First-principles data

## the gas-phase dissociative electron attachment e⁻ + ScEt2(OH) → ScEt2⁻ + OH
CCSD(T)//ωB97X-D3(BJ) results
remark: not checked against measurements; spin-contaminated
thermochemical threshold energy at 0 K: 4.91 eV

## gas-phase dissociative electron attachment e⁻ + Ge(OH)(OtBu) → Ge(OtBu)⁻ + OH
CCSD(T)//ωB97X-D3(BJ) results
remark: not checked against measurements
thermochemical threshold energy at 0 K: 3.88 eV

## gas-phase dissociative ionization e⁻ + MnCp(CO)(NCMe) → MnCp(NCMe) + CO⁺ + 2 e⁻, NCMe: acetonitrile
ωB97M-V//ωB97X-D3(BJ) results
remark: not checked against measurements; a ground state's spin is unsure
thermochemical threshold energy at 0 K: 14.37 eV

## gas-phase dissociative ionization e⁻ + RuH(iPr-amd)(CO)2 → RuH(CO)2⁺ + iPr-amd + 2 e⁻, iPr-amd: N,N'-diisopropylacetamidinato
ωB97M-V//ωB97X-D3(BJ) results
remark: not checked against measurements
thermochemical threshold energy at 0 K: 11.48 eV

## gas-phase dissociative electron attachment e⁻ + VCl3(NHtBu) → VCl3 + NHtBu⁻
B2GP-PLYP-D3(BJ)//ωB97X-D3(BJ) results
remark: not checked against measurements; spin-contaminated
thermochemical threshold energy at 0 K: 1.81 eV

## gas-phase dissociative ionization e⁻ + LaH(NEtMe)2 → LaH(NEtMe)⁺ (rearranged) + NEtMe + 2 e⁻
B2GP-PLYP-D3(BJ)//ωB97X-D3(BJ) results
remark: not checked against measurements
thermochemical threshold energy at 0 K: 8.54 eV

## gas-phase ion-pair formation e⁻ + Fe(CO)4(NMe3) → Fe(CO)4⁻ + NMe3⁺ + e⁻
ωB97M-V//ωB97X-D3(BJ) results
remark: not checked against measurements; the double hybrid and the other functionals disagree
thermochemical threshold energy at 0 K: 6.83 eV

## gas-phase dissociative ionization e⁻ + SbCl2(NEt2) → SbCl2⁺ + NEt2 + 2 e⁻
ωB97M-V//ωB97X-D3(BJ) results
remark: not checked against measurements
thermochemical threshold energy at 0 K: 10.69 eV

## the gas-phase dissociative electron attachment e⁻ + SnMe3(NiPr2) → SnMe3⁻ + NiPr2
PBE0-D3(BJ)//ωB97X-D3(BJ) results
remark: not checked against measurements
thermochemical threshold energy at 0 K: 1.04 eV

## gas-phase dissociative ionization e⁻ + PMe2(NEtMe) → PMe(NEtMe) + CH3⁺ + 2 e⁻
ωB97M-V//ωB97X-D3(BJ) results
remark: not checked against measurements
thermochemical threshold energy at 0 K: 12.73 eV

## gas-phase dissociative electron attachment e⁻ + Pt(OH)(Me-amd) → Pt(Me-amd) + OH⁻, Me-amd: N,N'-dimethylacetamidinato
PBE0-D3(BJ)//ωB97X-D3(BJ) results
remark: not checked against measurements
thermochemical threshold energy at 0 K: 2.57 eV

## gas-phase dissociative electron attachment e⁻ + BF3(PMe3) → BF3⁻ + PMe3
CCSD(T)//ωB97X-D3(BJ) results
remark: not checked against measurements
thermochemical threshold energy at 0 K: 1.26 eV

## the gas-phase dissociative electron attachment e⁻ + Co(CO)2(NO)(py) → Co(CO)2(py)⁻ + NO, py: pyridine
r2SCAN-D4//ωB97X-D3(BJ) results
remark: not checked against measurements; a ground state's spin is unsure
thermochemical threshold energy at 0 K: 1.32 eV

## dissociative ionization of gaseous SbCl2(NiPr2) into SbCl(NiPr2) + Cl⁺ + 2 e⁻ by electron impact
ωB97M-V//ωB97X-D3(BJ) results
remark: not checked against measurements
thermochemical threshold energy at 0 K: 16.50 eV

## gas-phase dissociative ionization e⁻ + SeCl(OSiMe3) → SeCl⁺ + OSiMe3 + 2 e⁻
PBE0-D3(BJ)//ωB97X-D3(BJ) results
remark: not checked against measurements
thermochemical threshold energy at 0 K: 12.04 eV

## gas-phase dissociative electron attachment e⁻ + YH(NEtMe)2 → YH(NEtMe) + NEtMe⁻
ωB97M-V//ωB97X-D3(BJ) results
remark: not checked against measurements
thermochemical threshold energy at 0 K: 3.14 eV

## the gas-phase dissociative ionization e⁻ + Si(GeH3)(NMe2)3 → Si(NMe2)3 + GeH3⁺ + 2 e⁻
PBE0-D3(BJ)//ωB97X-D3(BJ) results
remark: not checked against measurements
thermochemical threshold energy at 0 K: 11.14 eV

## gas-phase dissociative ionization e⁻ + S(NEt2)2 → S(NEt2) + NEt2⁺ (rearranged) + 2 e⁻
ωB97M-V//ωB97X-D3(BJ) results
remark: not checked against measurements
thermochemical threshold energy at 0 K: 7.08 eV

## gas-phase dissociative electron attachment e⁻ + SeMe(NiPr2) → SeMe + NiPr2⁻
ωB97M-V//ωB97X-D3(BJ) results
remark: not checked against measurements
thermochemical threshold energy at 0 K: 1.20 eV

## gas-phase dissociative electron attachment e⁻ + YCp2Br → YCpBr + Cp⁻
PBE0-D3(BJ)//ωB97X-D3(BJ) results
remark: not checked against measurements
thermochemical threshold energy at 0 K: 2.73 eV

## gas-phase dissociative ionization e⁻ + VH(OEt)3 → VH(OEt)2⁺ + OEt + 2 e⁻
PBE0-D3(BJ)//ωB97X-D3(BJ) results
remark: not checked against measurements; a structure keeps a stray imaginary mode
thermochemical threshold energy at 0 K: 10.48 eV

## gas-phase dissociative ionization e⁻ + LaCl2(NEt2) → LaCl2 + NEt2⁺ (rearranged) + 2 e⁻
CCSD(T)//ωB97X-D3(BJ) results
remark: not checked against measurements
thermochemical threshold energy at 0 K: 8.96 eV

## gas-phase dissociative ionization e⁻ + MgCp(CF3) → MgCp⁺ + CF3 + 2 e⁻
r2SCAN-D4//ωB97X-D3(BJ) results
remark: not checked against measurements
thermochemical threshold energy at 0 K: 9.31 eV

## gas-phase dissociative electron attachment e⁻ + PdCl2(tmeda) → PdCl(tmeda) + Cl⁻, tmeda: tetramethylethylenediamine
ωB97M-V//ωB97X-D3(BJ) results
remark: not checked against measurements
thermochemical threshold energy at 0 K: -0.31 eV